DFT results

Task: estimate the DFT-r2SCAN result for Ca₃Sr₅Si₄ in Pm, no. 6.
Answer: density 2.99 g/cm³, energy above competing phases 4 meV/atom and cohesive energy 3.35 eV/atom

Task: estimate the DFT-r2SCAN result for the (132) surface of Fe5Pt6Al in Cmmm.
Answer: work function 4.8 eV

Task: estimate the DFT-r2SCAN result for Sr2Pb in Pnma.
Answer: density 5.41 g/cm³, energy above competing phases -77 meV/atom and cohesive energy 2.85 eV/atom

Q: What does DFT-r2SCAN give for a neutral Se vacancy in Cu2BeGeSe4 in I-4 (Se-rich)?
A: The defect formation energy is 2.3 eV.

Q: What does DFT-PBEsol give for NiMg₅Nd in Cmcm, no. 63?
A: The energy of formation is -0.1 eV per atom.

Task: estimate the DFT-r2SCAN result for Al₃FeSi₂ in Pbcn, no. 60.
Answer: root-mean-square Fermi velocity 3.69 10⁵ m/s, plasma frequency along a 2.19 eV, plasma frequency along b 2.12 eV and plasma frequency along c 3.62 eV

Q: What does r²SCAN+rVV10 give for Ca₄As₂S in I4̄2d, no. 122?
A: The volume is 24 Å³ per atom.

Q: What does DFT-r2SCAN give for the (114) AlCo₄Mn₃ surface in I4/mmm, no. 139?
A: The adsorption energy of CO by r2SCAN is -2.02 eV, the adsorption energy of C by r2SCAN is 1.19 eV and the adsorption energy of C less that of CO by r2SCAN is 3.21 eV.